At the r2SCAN meta-GGA level, NiAu5Zn6 (Immm, orthorhombic) shows a density of states at the Fermi energy including spin-orbit interaction of 0.27 per eV per atom.
At the r2SCAN meta-GGA level, RhPt2B (Pmmn, orthorhombic) shows a density of states at the Fermi energy including spin-orbit interaction of 0.63 per eV per atom and a cohesive energy Ec including the spin-orbit interaction of 5.63 eV per atom.
At the r2SCAN meta-GGA level, AuGeS (Pmn2_1, orthorhombic) shows a density of states at the Fermi energy including spin-orbit interaction of 0.39 per eV per atom.
According to r2SCAN meta-GGA, Ni4PtGa3 (Pmma, orthorhombic) has a density of states at the Fermi energy including spin-orbit interaction of 0.56 per eV per atom.
At the r2SCAN meta-GGA level, PdAu2 (I4/mmm) shows a density of states at the Fermi energy including spin-orbit interaction of 0.37 per eV per atom.
According to r2SCAN meta-GGA, AuSbO3 (C2/m, monoclinic) has a density of states at the Fermi energy including spin-orbit interaction of 0.04 per eV per atom.
At the r2SCAN meta-GGA level, La2Ir5Ga2 (R-3m, rhombohedral) shows a density of states at the Fermi energy including spin-orbit interaction of 0.55 per eV per atom.
At the r2SCAN meta-GGA level, SrPt4Bi (F-43m, cubic) shows a density of states at the Fermi energy including spin-orbit interaction of 0.57 per eV per atom.